Calculated properties

| Crystal | Case | Functional | Remark | Result |
|---|---|---|---|---|
| amorphous Al2O3 with 7.2 OH/nm² | MoCl5 adsorbed on a full inhibitor layer of aniline (bound by aniline + OH* → C6H6N* + H2O; 4.5 per nm²), 1.11 nm² supercell, gas pressure 10 Pa | transition-state theory on r2SCAN+rVV10 | not checked against measurements; one patch of a glass that a learned potential made; the slab has a lower form; with estimated vibrations | log10(θ) at adsorption-desorption equilibrium for the intact molecule, 400 °C, reactions ignored -8.7 |
| amorphous Si3N4 surface with 4.3 NH2 nm⁻² and 4.3 NH nm⁻² | GeH4 adsorbed, 1.16 nm² supercell, gas pressure 10 Pa | transition-state theory on optB88-vdW//r2SCAN+rVV10 | not checked against measurements; one patch of a glass that a learned potential made; the slab has a lower form | log10(θ) at adsorption-desorption equilibrium for the intact molecule, 250 °C, reactions ignored -7.4 |
| clean molybdenum (110) surface | MoO2Cl2 adsorbed on a full inhibitor layer of butanal (bound by butanal → C4H7O* + ½ H2; 5.9 per nm²), less one molecule per cell,, 1.54 nm² supercell, gas pressure 10 Pa | transition-state theory on rev-vdW-DF2//r2SCAN+rVV10 | not checked against measurements; the adsorbed precursor is ionized, so this holds only at about one per cell; with estimated vibrations | log10(θ) at adsorption-desorption equilibrium for the intact molecule, 400 °C, reactions ignored -8.6 |
| clean ruthenium (0001) surface | RuO4 adsorbed on a full inhibitor layer of acetylacetone (enol) (bound by Hacac → C5H7O2* + ½ H2; 2.5 per nm²), less one molecule per cell,, 1.57 nm² supercell, gas pressure 10 Pa | transition-state theory on r2SCAN+rVV10 | not checked against measurements; with estimated vibrations | log10(θ) at adsorption-desorption equilibrium for the intact molecule, 250 °C, reactions ignored 0.0 |
| clean copper (111) surface | tetrakis(dimethylamido)hafnium adsorbed on a full inhibitor layer of methanethiol (bound by MeSH → CH3S* + ½ H2; 6.1 per nm²), less one molecule per cell,, 1.48 nm² supercell, gas pressure 10 Pa | transition-state theory on rev-vdW-DF2//r2SCAN+rVV10 | not checked against measurements; the inhibitors move aside, over an unknown barrier; with estimated vibrations | log10(θ) at adsorption-desorption equilibrium for the intact molecule, 250 °C, reactions ignored -16.1 |
| amorphous SiO2 with 4.1 OH per nm² | H2 adsorbed on a full inhibitor layer of hexamethyldisilazane (bound by SiMe3(NHSiMe3) + H* → SiC3H9* + SiC3H11N; 2.8 per nm²), 1.45 nm² cell, gas at 10 Pa | transition-state theory on r2SCAN+rVV10 | this method missed its lab check on layers' densities and losses; one patch of a glass that a learned potential made; the slab has a lower form | log10(θ) at adsorption-desorption equilibrium for the intact molecule, 250 °C, reactions ignored -6.7 |
| clean TiN(100) | MoCl5 adsorbed on a full inhibitor layer of trimethoxy(phenyl)silane (bound by SiPh(OMe)3 → SiC8H11O2* + CH3O*; 1.1 per nm²), less one molecule per cell,, 1.78 nm² supercell, gas pressure 10 Pa | transition-state theory on r2SCAN+rVV10 | not checked against measurements; with estimated vibrations | log10(θ) at adsorption-desorption equilibrium for the intact molecule, 400 °C, reactions ignored 0.0 |
| model native oxide of Cu: Cu2O(100), bridging OH coverage 5.6 per nm² | bis(ethylcyclopentadienyl)ruthenium adsorbed on a full inhibitor layer of acetylacetone (enol) (bound by Hacac + OH* → C5H7O2* + H2O; 2.8 per nm²), less one molecule per cell,, 1.43 nm² supercell, gas pressure 10 Pa | transition-state theory on rev-vdW-DF2//r2SCAN+rVV10 | not checked against measurements; with estimated vibrations | log10(θ) at adsorption-desorption equilibrium for the intact molecule, 250 °C, reactions ignored -7.8 |
| clean tungsten (110) surface | bis(tert-butylimido)bis(dimethylamido)molybdenum adsorbed on a full inhibitor layer of ethanol (bound by EtOH → C2H5O* + ½ H2; 6.7 per nm²), less one molecule per cell,, 1.48 nm² supercell, gas pressure 10 Pa | transition-state theory on r2SCAN+rVV10 | not checked against measurements; the reference layer relaxed to a lower form; with estimated vibrations | log10(θ) at adsorption-desorption equilibrium for the intact molecule, 250 °C, reactions ignored -8.4 |
| amorphous WO3 with 4.1 OH/nm² (model of the native oxide on W) | butylphosphonic acid adsorbed, 1.46 nm² supercell, gas pressure 10 Pa | transition-state theory on ωB97M-V//r2SCAN+rVV10 | not checked against measurements; one patch of a glass that a learned potential made | log10(θ) at adsorption-desorption equilibrium for the intact molecule, 250 °C, reactions ignored -0.7 |
| amorphous HfO2 with 6.7 OH per nm² | H2O adsorbed on a full inhibitor layer of trimethoxy(propyl)silane (bound by Si(nPr)(OMe)3 + H* → SiC5H13O2* + CH4O; 2.5 per nm²), 1.19 nm² cell, gas at 10 Pa | transition-state theory on rev-vdW-DF2//r2SCAN+rVV10 | r2SCAN+rVV10 missed its lab check on layers' densities and losses; one patch of a glass that a learned potential made | log10(θ) at adsorption-desorption equilibrium for the intact molecule, 250 °C, reactions ignored -7.0 |
| amorphous TiO2 surface with OH groups at a density of 4.1 nm⁻², following the adsorption step Ru(DMBD)(CO)3 → Ru(DMBD)(CO)2* + CO | H2 adsorbed, 1.46 nm² supercell, gas pressure 10 Pa | transition-state theory on optB88-vdW//r2SCAN+rVV10 | not checked against measurements; one patch of a glass that a learned potential made | log10(θ) at adsorption-desorption equilibrium for the intact molecule, 250 °C, reactions ignored -6.9 |
| native-oxide model for ruthenium consisting of a disordered RuO2 layer on Ru(0001) with 3.8 OH per square nanometre | pyridine adsorbed, 1.57 nm² supercell, gas pressure 10 Pa | transition-state theory on optB88-vdW//r2SCAN+rVV10 | not checked against measurements; includes a rearrangement of the surface; its electronic state is in doubt; one patch of a glass that a learned potential made | log10(θ) at adsorption-desorption equilibrium for the intact molecule, 250 °C, reactions ignored -0.2 |
| hydroxylated monoclinic ZrO2 (-111) surface with a bridging OH density of 4.5 nm⁻² | H2 adsorbed on a full inhibitor layer of aniline (bound by aniline + OH* → C6H6N* + H2O; 2.3 per nm²), 1.33 nm² supercell, gas pressure 10 Pa | transition-state theory on rev-vdW-DF2//r2SCAN+rVV10 | r2SCAN+rVV10 missed its lab check on layers' densities and losses | log10(θ) at adsorption-desorption equilibrium for the intact molecule, 250 °C, reactions ignored -7.9 |